crystal & symmetry & case & functional & mean atomic volume [Å³ per atom] \\
\hline
ZrVCu$_2$Ga$_4$ & #99 & [100] axis strained uniaxially by -1.5% & r²SCAN & 15.1 \\